Computed values

Within PBEsol, neutral Va_{Sr} in rhombohedral SrMg₂Zn₂In₂ (No. 166) (49-site supercell) is found to have a density of states within about 0.4 eV of the Fermi level of 0.335 states/eV per atom.

NbPd3Zn2 (P4/mmm) was studied in HSE06 (remark: doubtful: it includes the strain energy of another functional's geometry), where its formation energy equals -0.61 eV/atom.

Within r2SCAN, Ca4AlSn3 (I4/mcm) is found to have a density of states within about 0.4 eV of the Fermi level of 0.223 states/eV per atom.

Within BEEF-vdW, neutral Va_{Ti} (15-fold site) in rhombohedral Ti₇Al₆ (No. 166) (supercell size: 52 atoms, chemical potential limit: Al-rich) (remark: doubtful: it includes the strain energy of another functional's geometry) is found to have a formation energy of 3.03 eV.

Within optPBE-vdW, a neutral Si vacancy (5-fold site) in Y2Pd4ZnSi3 (P-4m2) (30-atom cell, from the pure elements) (remark: doubtful: it includes the strain energy of another functional's geometry) is found to have a formation energy of 0.88 eV.

orthorhombic LiEuO₂(100) surface (No. 62) (11.3-Å-thick slab) was studied in PBEsol, where its surface energy equals 1.18 J/m2.

Neutral Hᵢ in monoclinic Ba₂Mn₂As₂O (No. 12) (28-site supercell) was studied in vdW-DF, where its calculated widest gap near the Fermi level equals 0.562 eV and its calculated gap between filled and empty levels equals 0.562 eV.

Within r2SCAN+SOC, orthorhombic Zr₃CP (No. 63) is found to have a calculated band gap of 0.00 eV.

orthorhombic FeCo₆Ga₅(010) surface (No. 65) (12.1-Å-thick slab) was studied in HSE06 (remark: doubtful: the cells may be in different spin or electronic states, so their differences needn't come from the stated change), where its work function equals 4.32 eV.

Ge_{Si} in CsCl-type iron monosilicide (1-in-16 replacement) was studied in r2SCAN, where its density of states within about 0.4 eV of the Fermi level equals 0.437 states/eV per atom.

tetragonal WRu₅Si₄ (No. 123) was studied in r2SCAN (remark: doubtful), where its density of states within about 0.4 eV of the Fermi level equals 0.242 states/eV per atom.

tetragonal Mg₅Pt₃(101) surface (No. 140) (11.7-Å-thick slab) was studied in r2SCAN+SOC, where its work function equals 3.69 eV.

Sr substituting for Lu in fergusonite LuNbO4 (C2/c) (1 in 4) was studied in PBEsol, where its substitution energy equals 4.19 eV.

Within LDA, orthorhombic ScZr₂Co(100) surface (No. 62) (15.4-Å-thick slab) (remark: doubtful: it includes the strain energy of another functional's geometry) is found to have a surface energy of 2.04 J/m2.

tetragonal CaMgIn (No. 139) was studied in LDA, where its density of states within about 0.4 eV of the Fermi level equals 0.653 states/eV per atom.

Within r2SCAN, tetragonal PdPb₂(100) surface (No. 140) (13.8-Å-thick slab) is found to have a density of states within about 0.2 eV of the Fermi level of 0.526 states/eV per atom.